DFT results

anatase TiO2, Al substituting for Ti paired with N substituting for O, charge +1, spin 1/2, about Cs symmetry, nucleus: Ti with 6 O at 1.82 to 2.16 Å, 3.13 Å from the atom with the most spin by r2SCAN on HSE06 geometries (remark: in a test radical the isotropic part was over 25% off the all-electron value) → isotropic ⁴⁷Ti hyperfine coupling a 1.62 MHz, axial ⁴⁷Ti hyperfine coupling b (A∥ = a + 2b) 0.14 MHz